DFT results

crystal, symmetry, system, theory, remark, result
Al0.6875Ga0.3125P0.625Sb0.375/AlAs on Al0.6875Ga0.3125P0.625Sb0.375(110), -, -, HSE06 + SOC, -, valence band discontinuity ΔEv (positive if higher in Al0.6875Ga0.3125P0.625Sb0.375) 0.501 eV; calculated bandgap of Al0.6875Ga0.3125P0.625Sb0.375 1.47 eV; calculated bandgap of AlAs 1.96 eV
interface between NbSi2 and ZnTe(110), -, -, r2SCAN meta-GGA, -, energy per unit interface area 1.82 J/m^2
Ia-3 Ho2O3(110)/R-3m RbDyO2(10-14), -, -, r²SCAN+rVV10, -, work of separation W_sep 1.42 J/m^2; shortest nearest-neighbor distance across the interface 2.24 Å; interfacial dipole shift 0.961 eV
I4/mmm Na2HgO2(001) on Fm-3m Cs2PbCl6(100), -, -, r²SCAN+rVV10, -, work of separation W_sep 0.210 J/m^2; shortest nearest-neighbor distance across the interface 2.86 Å; interfacial dipole shift -1.05 eV
Pnma Ni3B(010) on P63/mmc V2AlC(0001), -, -, r²SCAN+rVV10, -, work of separation W_sep 5.80 J/m^2; shortest nearest-neighbor distance across the interface 2.30 Å; Φ(Ni3B) − Φ(V2AlC) 0.0497 eV
Pnma Ru2Si(001)/P63/mmc GaSe(0001), -, -, r²SCAN+rVV10, this method failed a lab check: work of separation, work of separation W_sep 0.581 J/m^2
film of Pm-3m SrTl(110) on P-3m1 BaMg2As2(0001), -, -, r²SCAN+rVV10 with HSE06 band edges, this method failed a lab check: a barrier's change between two metals on one substrate, n-SBH 0.457 eV; p-SBH 1.12 eV
Pm-3m YPd3(111)/P42/mnm MoO2(101), -, -, r²SCAN+rVV10, -, work of separation W_sep 2.28 J/m^2; shortest nearest-neighbor distance across the interface 2.28 Å
Fm-3m Na2Se(110) on Fm-3m Na2O(110), -, -, r²SCAN+rVV10 with HSE06 band edges, -, valence band discontinuity ΔEv (positive if higher in Na2Se) -0.168 eV; conduction band discontinuity ΔEc (positive if higher in Na2Se) -0.812 eV
"Im-3m Li(100) on P63/mmc NiAs(10-11), fit 3", -, -, r²SCAN+rVV10, -, work of separation W_sep 2.24 J/m^2; shortest nearest-neighbor distance across the interface 2.44 Å; Φ(Li) − Φ(NiAs) -1.98 eV
bilayer with BN on top of WTe2, -, -, r²SCAN+rVV10 with HSE06 band edges, -, conduction band discontinuity ΔEc (positive if higher in BN) 2.48 eV
R-3c TeO3(01-12)/Fm-3m LiCl(100) heterojunction, -, -, r²SCAN+rVV10 with HSE06 band edges, -, valence band discontinuity ΔEv (positive if higher in TeO3) -1.95 eV; conduction band discontinuity ΔEc (positive if higher in TeO3) -6.70 eV
R-3m Sb2Te3(0001)/I4/mmm Rb2HgO2(110) heterojunction, -, -, r²SCAN+rVV10 with HSE06 band edges, -, valence band discontinuity ΔEv (positive if higher in Sb2Te3) 0.764 eV; conduction band discontinuity ΔEc (positive if higher in Sb2Te3) -2.42 eV
P63mc InN(11-20)/Ibam Ba2ZnAs2(110), -, -, r²SCAN+rVV10, -, work of separation W_sep 0.915 J/m^2; shortest nearest-neighbor distance across the interface 2.68 Å; interfacial dipole shift 2.19 eV
F-43m SiC(110) on Fm-3m ScN(100), -, -, r²SCAN+rVV10, -, work of separation W_sep 1.24 J/m^2; shortest nearest-neighbor distance across the interface 1.92 Å; interfacial dipole shift 1.72 eV
Cu27Ag13, P1, (101) surface, r2SCAN meta-GGA, -, specific surface energy 1.4 J/m^2
MgBr2 on PdS2, -, -, r²SCAN+rVV10 with HSE06 band edges, this method failed a lab check: barrier for holes, valence band discontinuity ΔEv (positive if higher in PdS2) 1.92 eV
P63/mmc Zn(0001) on Fm-3m TiN(100), -, -, r²SCAN+rVV10, -, work of separation W_sep 1.07 J/m^2; shortest nearest-neighbor distance across the interface 2.17 Å; Φ(Zn) − Φ(TiN) 1.44 eV
interface between Sr and Ge(110), -, -, r²SCAN with HSE06 band edges, -, n-SBH 0.699 eV; p-SBH -0.0467 eV
"P63/mmc SrAgP(0001)/P42/mnm TiO2(100), coincidence cell 2", -, -, r²SCAN+rVV10, -, work of separation W_sep 1.04 J/m^2; shortest nearest-neighbor distance across the interface 2.36 Å; interfacial dipole shift -3.70 eV
Fm-3m SnTe(111)/P63/mmc BN(0001), -, -, r²SCAN+rVV10, -, work of separation W_sep 0.205 J/m^2; shortest nearest-neighbor distance across the interface 3.46 Å; interfacial dipole shift 0.282 eV
Fm-3m Xe(100)/Pnnm In4Te3(010), -, -, r²SCAN+rVV10, -, work of separation W_sep 0.109 J/m^2; shortest nearest-neighbor distance across the interface 4.20 Å; interfacial dipole shift -0.212 eV
I4/mmm Pt2Si(101)/P63/mmc Mg(10-10), -, -, r²SCAN+rVV10, -, work of separation W_sep 2.59 J/m^2; shortest nearest-neighbor distance across the interface 2.54 Å; Φ(Pt2Si) − Φ(Mg) 1.39 eV
P2/c ScNbO4(010) on Pna21 MgSiN2(010), -, -, r²SCAN+rVV10, -, work of separation W_sep 2.82 J/m^2; shortest nearest-neighbor distance across the interface 1.68 Å; interfacial dipole shift 1.07 eV